Calculated properties

Formula & Case & Theory & Remark & Onset temperature of the ALD window in a scan from 50 to 400 °C [°C] \\
\hline
Ni(iPr-dad)2/NH$_3$ thermal ALD of Ni on Ni(111) & doses: 10 Pa for 2 s then 100 Pa for 10 s, with 5 s purges, iPr-dad: 1,4-diisopropyl-1,4-diazabutadiene & a mean-field microkinetic model on r²SCAN+rVV10//rev-vdW-DF2 (worse than guessing on published processes) & this model missed its lab check; the model has no sink for the precursor's carbon, so any that stays limits growth; saturation is unsure, as dense layers rebuild the surface; near this end, the cycles swing, perhaps falsely, and their mean is taken & 300 \\